Simulation summary

Q: What does r2SCAN+rVV10 give for cubic TiC (100)/rhombohedral Ni3Se2 (10-11)?
A: The work per unit area to separate the interface into two free surfaces is 1.37 J m⁻², the shortest nearest-neighbor distance across the interface is 1.94 angstrom and the ΔΦ (film relative to the substrate) is -0.0346 eV.

Task: estimate the r2SCAN with HSE06 band edges result for Gd on top of Cd2SeTe (001) (remark: this method failed a lab check: a barrier's change between two contacts on one III–V crystal; this method failed a lab check: a barrier's change between two nitrides or other such compounds on Si or Ge; 4f levels left out).
Answer: n-type SBH -0.0678 eV and p-type SBH 1.16 eV

Q: What does r2SCAN+rVV10 give for fluorite CaF2 (110)/orthorhombic perovskite NaMgF3 (001)?
A: The work per unit area to separate the interface into two free surfaces is 0.763 J m⁻², the shortest nearest-neighbor distance across the interface is 2.26 angstrom and the interface dipole is -0.206 eV.

Task: estimate the r2SCAN+rVV10 with HSE06 band edges result for the cubic GaAs (110)/orthorhombic OsP2 (101) heterojunction, lattice match 2.
Answer: hole barrier from the film into the substrate 0.000698 eV and electron barrier from the substrate into the film -0.0703 eV

Q: What does r2SCAN+rVV10 give for fcc Al (110)/orthorhombic LaOS (111)?
A: The shortest nearest-neighbor distance across the interface is 1.81 angstrom and the interface dipole is 1.98 eV.

Q: What does r²SCAN give for the (21-30) facet of AlPtHf6Sb (P-6)?
A: The surface energy is 2.01 J m⁻².

Q: What does r2SCAN+rVV10 with HSE06 band edges give for orthorhombic Mo2C (111) on top of monoclinic HfO2 (111) (remark: this method failed a lab check: a barrier's change between two metals on one substrate)?
A: The n-type SBH is 1.45 eV and the p-type SBH is 4.22 eV.

Task: estimate the r2SCAN+rVV10 with HSE06 band edges result for the cubic SrCl2 (111)/tetragonal SrAu2O4 (110) heterojunction.
Answer: hole barrier from the film into the substrate -1.06 eV and electron barrier from the substrate into the film 2.46 eV

Task: estimate the a dielectric-dependent hybrid with spin–orbit coupling result for the BaTiO3–AgNbO3 heterointerface grown on Y0.5Bi0.5ScO3(001).
Answer: hole barrier from the first layer into the second layer -0.561 eV, calculated energy gap of the first layer 3.20 eV and calculated energy gap of the second layer 2.25 eV

Task: estimate the r2SCAN+rVV10 with HSE06 band edges result for the fluorite-type HgF2 (111)/fluorite CaF2 (111) heterojunction.
Answer: hole barrier from the film into the substrate 1.12 eV and electron barrier from the substrate into the film -5.89 eV

Q: What does r2SCAN+rVV10 give for body-centered tetragonal In (101)/hexagonal K3Sb (0001) (remark: this method failed a lab check: work of separation)?
A: The work per unit area to separate the interface into two free surfaces is 0.801 J m⁻².

Q: What does HSE06 with spin–orbit coupling give for the In0.9375Ga0.0625As–In0.3125Al0.6875As0.875P0.125 heterointerface grown on AlAs0.375Sb0.625(001)?
A: The electron barrier from the first layer into the second layer is 0.963 eV, the hole barrier from the first layer into the second layer is 0.275 eV, the calculated energy gap of the first layer is 0.334 eV and the calculated energy gap of the second layer is 1.57 eV.

Task: estimate the r2SCAN+rVV10 with HSE06 band edges result for the rhombohedral Al2O3 (01-12)/tetragonal SnO2 (100) heterojunction, lattice match 2.
Answer: hole barrier from the film into the substrate -0.715 eV and electron barrier from the substrate into the film 4.63 eV

Task: estimate the r2SCAN+rVV10 result for trigonal CaMg2N2 (10-11)/cubic YN (100).
Answer: work per unit area to separate the interface into two free surfaces 1.64 J m⁻², shortest nearest-neighbor distance across the interface 2.10 angstrom and interface dipole -0.556 eV

Task: estimate the r²SCAN result for Sc3InO (Pm-3m).
Answer: incompressibility 106 GPa

Q: What does r2SCAN+rVV10 give for cubic C (100)/tetragonal Ba3SiO5 (001)?
A: The work per unit area to separate the interface into two free surfaces is 1.23 J m⁻², the shortest nearest-neighbor distance across the interface is 1.38 angstrom and the interface dipole is 4.32 eV.

Q: What does r2SCAN+rVV10 give for fcc Al (111)/cubic HfO2 (111) (remark: this method failed a lab check: work of separation)?
A: The work per unit area to separate the interface into two free surfaces is 0.945 J m⁻².

Q: What does r2SCAN+rVV10 give for γ′-Cu3Al (100)/rhombohedral B (10-11), lattice match 2?
A: The shortest nearest-neighbor distance across the interface is 2.09 angstrom.

Task: estimate the r2SCAN+rVV10 with HSE06 band edges result for the trigonal MgBr2 (0001)/rhombohedral RbLuS2 (0001) heterojunction.
Answer: hole barrier from the film into the substrate -5.29 eV and electron barrier from the substrate into the film -3.07 eV

Task: estimate the r2SCAN+rVV10 result for cubic Ir (111)/orthorhombic TiSi (001).
Answer: work per unit area to separate the interface into two free surfaces 4.66 J m⁻², shortest nearest-neighbor distance across the interface 2.29 angstrom and ΔΦ (film relative to the substrate) 1.58 eV

Task: estimate the r²SCAN result for the (110) surface of BeZnGa4SnGeP8 (P-421m).
Answer: surface energy 0.94 J m⁻²

Task: estimate the r2SCAN+rVV10 with HSE06 band edges result for monoclinic HfTe3 (001) on top of tetragonal WO3 (001) (remark: this method failed a lab check: a barrier's change between two metals on one substrate).
Answer: n-type SBH -0.123 eV and p-type SBH 1.79 eV

Q: What does r2SCAN+rVV10 give for bilayer Ga2Te5 (remark: this method failed a lab check: work of separation)?
A: The energy per unit area required to separate the layers is 0.282 J m⁻².

Task: estimate the r²SCAN result for the (111) surface of CsMgNbO4 (F-43m).
Answer: surface energy 0.49 J m⁻²